Compound, Symmetry, System, Theory, Calculated minimum direct energy gap [eV]
Al2InPAs2, No. 44, (010) in-plane biaxial strain of -2.4%, PBEsol, 1.254
AgNa5F6, No. 10, -, PBE0, 5.316
ordered Sc0.5Al0.5N, No. 160, -, PBEsol, 3.097
Mg6S5Se, No. 156, "biaxially strained by +2% in the (10-10) plane, cell otherwise fixed", LDA, 2.135
Sb2CO5, No. 44, pressure: 1.5 GPa, PBE+D3(BJ), 1.331
ordered Hf0.5Ti0.5O2, No. 115, -, r²SCAN, 2.754
ordered Sn0.25Si0.25Ge0.5, No. 122, under uniaxial strain of -1% in the [001] direction, B3PW91, 1.100
Pb2AsNbO6, No. 38, -, HSE06@PBE, 3.055